Simulation summary

We ran DD-PBE0 on H interstitial defect in amorphous SnO2 (avg. over sites) (remark: a learned potential made the glass; not checked against measurements; some of its traps are shallow in r2SCAN, and may ionise in a larger cell) and found that its formation energy difference ΔEf (OH adjacent to two trapped electrons − hydride, q = -1) is -1.28 eV.